Relaxed structures from a DFT study of one impact of a neutral 25 eV Br atom on Si(100)-(2×1), with one Br on each dimer atom; incident along the normal, aimed at a point 0.1 Å from the highest Si atom, on a line that passes 0.77 Å from Br 2.1 Å above the top and 0.10 Å from Si at the top

They can include metastable forms, forms that only their symmetry keeps from distorting, and reference structures, such as a clean host or a free molecule. Many lattices were held, and may come from another functional. Learned potentials proposed many of the starting structures, and made any amorphous part.

A slab after an impact (17 Br, 32 H and 144 Si atoms, net moment 1 μB), relaxed in r2SCAN with the first 64 atoms held:
193
Lattice="10.8715 10.8715 0 -10.8715 10.8715 0 0 0 27.7" pbc="T T F"
H 0.806 0.806 2.004
H 1.912 1.912 2.004
H -1.914 3.522 2
H 3.524 3.524 2.004
H -0.804 4.632 2
H 4.63 4.63 2.004
H -4.63 6.241 2.004
H 0.804 6.24 2
H 6.242 6.242 2.004
H -3.524 7.348 2.004
H 1.914 7.349 2
H 7.348 7.348 2.004
H -7.35 8.958 2
H -1.912 8.959 2.004
H 3.522 8.958 2
H 8.959 8.959 2.004
H -6.24 10.067 2
H -0.806 10.066 2.004
H 4.632 10.067 2
H 10.066 10.066 2.004
H -4.632 11.676 2
H 0.806 11.677 2.004
H 6.24 11.676 2
H -3.522 12.785 2
H 1.912 12.784 2.004
H 7.349 12.785 2
H -1.914 14.394 2
H 3.524 14.395 2.004
H -0.804 15.503 2
H 4.63 15.502 2.004
H 0.804 17.111 2
H 1.914 18.221 2
Si 0 0 2.927
Si -2.718 2.718 2.927
Si 2.718 2.718 2.927
Si -5.436 5.436 2.927
Si 0 5.436 2.927
Si 5.436 5.436 2.927
Si -8.154 8.154 2.927
Si -2.718 8.154 2.927
Si 2.718 8.154 2.927
Si 8.154 8.154 2.927
Si -5.436 10.872 2.927
Si 0 10.872 2.927
Si 5.436 10.872 2.927
Si -2.718 13.589 2.927
Si 2.718 13.589 2.927
Si 0 16.307 2.927
Si -1.359 1.359 4.286
Si -4.077 4.077 4.286
Si 1.359 4.077 4.286
Si -6.795 6.795 4.286
Si -1.359 6.795 4.286
Si 4.077 6.795 4.286
Si -9.513 9.513 4.286
Si -4.077 9.513 4.286
Si 1.359 9.513 4.286
Si 6.795 9.513 4.286
Si -6.795 12.231 4.286
Si -1.359 12.231 4.286
Si 4.077 12.231 4.286
Si -4.077 14.948 4.286
Si 1.359 14.948 4.286
Si -1.359 17.666 4.286
Si -2.652 5.324 5.535
Si 0.07 8.125 5.566
Si -8.163 10.883 5.63
Si 2.698 10.889 5.631
Si -5.442 13.591 5.636
Si 5.421 13.613 5.635
Si -2.733 16.327 5.627
Si -0.014 19.042 5.632
Si 0.013 2.704 5.654
Si 2.726 5.429 5.652
Si -5.428 8.156 5.659
Si 5.427 8.165 5.655
Si -2.736 10.861 5.686
Si 8.145 10.882 5.657
Si -0.024 13.614 5.658
Si 2.699 16.333 5.659
Si -4.004 6.611 6.836
Si -1.214 9.49 6.901
Si -1.361 4.06 7.001
Si 1.365 6.811 6.992
Si 6.8 6.798 7.009
Si -6.838 9.572 7.038
Si 4.055 9.551 6.991
Si -9.503 12.221 7.018
Si 1.357 12.256 6.995
Si 6.764 12.261 6.992
Si -6.787 14.941 7.013
Si -1.396 14.999 7.009
Si 4.083 14.982 7.004
Si 1.331 17.717 7.015
Si -1.349 20.391 7.012
Si -4.129 12.267 7.059
Si -2.2 7.666 7.983
Si -0.036 5.477 8.338
Si 2.683 8.211 8.345
Si 0.006 10.881 8.35
Si 2.645 2.794 8.372
Si -5.414 5.478 8.359
Si -8.215 8.235 8.389
Br -4.032 8.962 8.42
Si -10.858 10.87 8.387
Si 5.388 10.927 8.359
Si -5.746 11.193 8.448
Si 2.727 13.608 8.35
Si 8.103 13.624 8.356
Si -2.792 13.677 8.371
Si -5.43 16.304 8.368
Si -0.044 16.371 8.374
Si -2.703 19.025 8.366
Si -1.381 1.391 9.645
Si 4.051 6.824 9.627
Si 6.773 9.543 9.629
Si -1.406 12.284 9.606
Si 1.356 14.992 9.639
Si 1.289 4.127 9.665
Si -6.785 6.909 9.661
Si 1.358 9.572 9.763
Si 4.047 12.273 9.79
Si -4.129 14.983 9.849
Si 6.747 14.968 9.763
Si -1.372 17.71 9.824
Si -1.308 6.753 9.872
Si -9.522 9.579 9.863
Si -7.018 12.437 9.943
Si -4.675 10.112 10.254
Si 5.402 8.191 10.946
Si -0.025 13.62 10.94
Si 2.72 16.373 10.945
Si -0.061 2.762 10.998
Si 2.667 5.499 10.956
Si 8.12 10.908 10.958
Si -2.759 11.077 11.077
Si -2.825 5.479 11.156
Si -0.006 8.256 11.152
Si 2.688 10.922 11.19
Si 5.388 13.64 11.185
Si -2.747 16.351 11.207
Si -0.018 19.079 11.23
Si -5.776 8.322 11.265
Si -5.511 13.674 11.311
Si -8.246 10.959 11.356
Si -1.404 4.081 12.398
Si 1.392 6.841 12.401
Si 6.691 6.91 12.438
Si -4.219 6.952 12.367
Si 4.11 9.493 12.426
Si -1.464 9.635 12.395
Si 6.81 12.215 12.417
Si 1.258 12.337 12.448
Si -1.313 14.916 12.421
Si 3.989 15.077 12.449
Si 1.435 17.657 12.447
Si 3.899 4.233 12.514
Si 9.413 9.641 12.465
Si 1.22 1.539 12.602
Si -4.062 12.283 12.628
Si -6.969 9.695 12.97
Si 0.323 5.13 13.573
Si -3.201 8.655 13.562
Si 7.606 8.708 13.645
Si 5.901 10.421 13.628
Si 8.565 13.169 13.639
Si 2.18 14.152 13.633
Si 0.475 15.857 13.602
Si -5.95 6.009 13.656
Si 4.891 6.014 13.657
Si 3.187 7.715 13.655
Si -0.548 11.413 13.651
Si 10.252 11.46 13.71
Si -2.209 13.177 13.735
Si 2.029 3.446 13.752
Si -4.831 10.348 13.797
Si 3.157 18.524 13.816
Br -7.915 11.139 14.735
Br -0.463 5.927 15.509
Br -2.837 2.84 15.725
Br -5.253 5.565 15.722
Br -0.116 10.745 15.728
Br 5.36 10.942 15.72
Br -5.422 16.318 15.733
Br -0.158 16.35 15.671
Br 2.686 8.179 15.768
Br 8.055 8.175 15.755
Br 2.663 13.671 15.75
Br 10.528 10.945 15.852
Br -2.612 13.704 15.852
Br 2.329 3.364 15.96
Br -4.743 10.617 16.019
Br 2.588 18.633 15.967
